Computed values

orthorhombic YSc2InN4 [Pmm2], (001) biaxial strain, ε∥ = +2%, ε⊥ = 0 by PET-OMAD-S (machine-learned potential) => strain-induced change in total energy 12.88 meV/atom, ⟨σ∥⟩ (tension positive) 8.013 GPa